[Ce(C2H5O7P2)(OH)(H2O)5]- in aqueous media, square antiprismatic, doublet, ligand bound by 2 phosphoryl O, protonated at alcohol O and phosphoryl O; ligand, in any protonation state: 1-hydroxyethane-1,1-diphosphonate; B3LYP-D4/C-PCM with no outer waters; O–H distance for the bond involving the most positive hydrogen atom 0.970 Å; zero-point energy 598.5 kJ/mol; coordination number of Ce 8